Calculated properties

Compound & Space group & Case & Theory & Remark & Result \\
\hline
the gas-phase reaction BiH2Et → BiH2 + Et & - & - & a collision-limit estimate on CCSD(T)//PBE0-D3(BJ) & not checked against measurements & log10 of an upper bound on the high-pressure rate constant in s⁻¹ at 200 °C -2.5; log10 of an upper bound on the high-pressure rate constant in s⁻¹ at 300 °C 1.2; log10 of an upper bound on the high-pressure rate constant in s⁻¹ at 400 °C 3.8 \\
beta-Si₃N₄ & - & C_{Si}, in its lowest form at each charge & DD-r²SCAN & not checked against measurements & transition level ε(+1/0) measured from the VBM 1.01 eV; pressure coefficient of ε(+1/0) − E_V -40 meV/GPa; pressure derivative of the (+1/0) level depth below the conduction-band minimum 54 meV/GPa \\
reaction Ir(acac)3* + O* → Ir(acac)2* + CH3C(O)2CHC(CH3)O* on Ir(211) & - & acac: acetylacetonate & rev-vdW-DF2 & this method missed its lab check; the path may rise further; only an estimate, as no saddle converged; further bonds break past the saddle & activation barrier with respect to the separately adsorbed reactants 2.28 eV \\
gallium arsenide (GaAs) & - & N_{As}–V_{Ga} complex, charge -2, spin 1/2, about C1 symmetry, nucleus: Ga with 4 As at 2.47 to 2.50 Å, 5.77 Å from the atom with the most spin & HSE06 hybrid DFT & the isotropic part lacks core polarization & ⁶⁹Ga A-tensor eigenvalue of least magnitude 29.9 MHz; intermediate-magnitude principal value of the ⁶⁹Ga hyperfine tensor 32.4 MHz; ⁶⁹Ga principal hyperfine coupling constant (largest in magnitude) 64.9 MHz \\
reaction Ti(N(CH3)2)3(Cp)* + H* → Ti(N(CH3)2)3* + CpH* on Al-terminated γ-TiAl(110) & - & - & harmonic transition-state theory on rev-vdW-DF2 & this method missed its lab check on barriers; the program warned about an electronic state; only an estimate, as no saddle converged & log10(k_f/s⁻¹) at 200 °C, per site at unit coverages -5.5; log10(k_f/s⁻¹) at 300 °C, per site at unit coverages -2.2; log10(k_f/s⁻¹) at 400 °C, per site at unit coverages 0.1; log10 of the reverse reaction rate per site in s⁻¹ at unit coverages and 300 °C -5.2 \\
SiF₄(a) → SiF₃(a) + F(a) on Ti₅Si₃(0001)-Si/Ti & - & - & optB88-vdW//rev-vdW-DF2 & the same calculation in rev-vdW-DF2 missed its lab check; the program warned about an electronic state; the barrier may be too low, as DFT didn't follow the whole path & reaction barrier measured from the adsorbed reactant 0.10 eV; apparent activation energy relative to the gas-phase reactant -1.39 eV \\
helium–osmium neutral-atom pair in isolation & - & lowest electronic state found, relative to the separate atoms & scalar-relativistic r²SCAN & not checked against measurements; lacks spin-orbit coupling, which matters here & pair potential V(r) at r = 2 Å 0.538 eV; pair potential V(r) at r = 2.2 Å 0.311 eV; pair potential V(r) at r = 2.4 Å 0.182 eV; pair potential V(r) at r = 2.6 Å 0.106 eV; pair potential V(r) at r = 2.8 Å 0.061 eV; pair potential V(r) at r = 3 Å 0.035 eV \\
[Sn(C₆H₅N₃)(H₂O)₃]2+ cation in aqueous media & - & distorted seesaw, singlet, ligand bound by 1 ring N, protonated at ring N; ligand, in any protonation state: benzotriazole & B3LYP-D4/C-PCM with no outer waters & - & bond length r(O-H) at the H bearing the most positive charge 0.974 angstrom; zero-point vibrational energy (ZPVE) 475.9 kJ mol⁻¹; number of atoms directly bonded to the tin atom 4 \\
sublimation Zn2(C6H10NS2)4(s) → Zn2(C6H10NS2)4(g) (C6H10NS2 has SMILES S=C([S-])N1CCCCC1) & - & molecular crystal, space group P-1, 1 formula unit per primitive cell & rev-vdW-DF2 & this method missed its lab check on differences between like compounds; this functional's sublimation energies depend on the pseudopotentials & magnitude of the static lattice energy (vibrations neglected) 275.0 kJ mol⁻¹; heat of sublimation at 298 K (approximated as static energy − 2RT) 270.1 kJ mol⁻¹; crystal dissociation energy into unrelaxed monomers 282.9 kJ mol⁻¹; negative of the intramolecular strain energy in the crystal -7.9 kJ mol⁻¹ \\
amorphous In-Ga-Zn oxide (In:Ga:Zn = 2:2:1) & - & Ga atom (neighbours O at 1.86, 1.88 and 1.90 Å; H at 1.58 Å; nearest metal Zn at 3.08 Å; 1.58 Å from the defect) at interstitial H (charge -1; as H on metal; nearest metals Ga at 1.6 Å, In at 2.5 Å, Zn at 3.3 Å, Zn at 3.3 Å and In at 3.3 Å) & r2SCAN meta-GGA & not checked against measurements; a learned potential made the glass; usually not the lowest form at this charge; without the cell's charged background, about 0.2 eV higher per unit of positive charge; with the core hole its sign may differ & ΔE_B(Ga 1s, initial state) with respect to the pristine-film Ga average -0.21 eV; ΔE_B(Ga 1s, initial state) with respect to the same site in the defect-free cell -0.31 eV \\
extra O atom at an interstitial site near the amorphous HfO₂/amorphous InGaZnO₄ interface & - & 1.8 Å into the amorphous HfO2 from interface 1, bonded to 3 Hf at charge +2, bonded to 1 Ga + 2 Hf + 1 In at charge -2 & HSE06 hybrid DFT & one site in one model; the defect moves or rebonds away from this site; this method missed its lab check & 17O isotropic hyperfine interaction at the main spin-bearing atom, charge state -1 -60.7 MHz \\
zinc-blende GeSi & F-43m & Pd on Ge's site & DD-RSH-CAM & - & nearest-neighbour Pd–Si distance, charge state 0 2.30 angstrom; Pd displacement from the ideal lattice site, charge state 0 0.25 angstrom; nearest-neighbour Pd–Si distance, charge state -1 2.30 angstrom; Pd displacement from the ideal lattice site, charge state -1 0.18 angstrom; nearest-neighbour Pd–Si distance, charge state -2 2.27 angstrom; Pd displacement from the ideal lattice site, charge state -2 0.08 angstrom \\
a-In–Ga–Zn–O with cation ratio In:Ga:Zn = 10:1:1 & - & Zn atom (bonded to 4 O at 1.91 to 2.06 Å), defect-free, quenched sample 3 & HSE06 on r²SCAN geometries & such values missed their lab check; a learned potential made the glass; the sign means little, as η is near 1 & ⁶⁷Zn quadrupole coupling constant (C_Q) -19.6 MHz \\
a-In–Ga–Zn–O with cation ratio In:Ga:Zn = 1:1:4 & - & O atom (bonded to 2 In, 1 Ga and 1 Zn; 2.86 Å from the defect) at interstitial H (charge -1; as a hydroxyl; nearest metals Zn at 2.5 Å, In at 2.5 Å, Zn at 2.6 Å, Zn at 2.6 Å and In at 2.7 Å) & HSE06 on r²SCAN geometries & such values missed their lab check; a learned potential made the glass; it may ionize in a larger cell; metals trap two of the electrons, and in HSE06 such forms are almost never as stable as charge +1; includes a lasting rearrangement of the glass & ¹⁷O NMR quadrupolar coupling parameter C_Q -2.33 MHz \\
amorphous In-Ga mixed oxide with a molar In-to-Ga ratio of 3:1 & - & O atom (bonded to 3 In and 1 Ga; 1.78 Å from the defect) at an O vacancy (charge +2; the missing O was bonded to 2 In and 1 Ga; nearest metals In at 2.1 Å, Ga at 2.4 Å, In at 2.8 Å, In at 3.1 Å and In at 3.5 Å) & HSE06 on r²SCAN geometries & such values missed their lab check; a learned potential made the glass; includes a lasting rearrangement of the glass & ¹⁷O NMR quadrupolar coupling parameter C_Q -2.50 MHz \\
wurtzite BeO & P63mc & S on O's site, neutral, 1e20 defects/cm³, averaged over directions & r²SCAN + T-matrix and Boltzmann transport & this method missed its lab check & lattice thermal conductivity at 300 K with defect scattering from the mass difference only 251 W m⁻¹ K⁻¹; lattice thermal conductivity at 300 K with defect scattering from force-constant changes only 250 W m⁻¹ K⁻¹ \\